Computed values

At the r²SCAN level, Ba2Hg3Sn [Cm] shows an electrons per atom (filled shells, Sn 5p) of 4.0 and a band centre from the Fermi level (filled shells, Sn 5p) of -1.84 eV.